Simulation summary

Q: What does r2SCAN+rVV10 give for KLiTlMgSbSe4 (R3m)?
A: The shear modulus is 21 GPa and the E-modulus is 53 GPa.

Q: What does GGA-PBEsol give for LaY3N4 (P4/nmm)?
A: The shear modulus is 88 GPa and the E-modulus is 215 GPa.

Q: What does r2SCAN meta-GGA give for Mn3VN4 (Pm-3m)?
A: The bulk modulus B is 219 GPa.

Task: estimate the r2SCAN meta-GGA result for a (112) slab of tetragonal ZrH2.
Answer: work function Φ 3.38 eV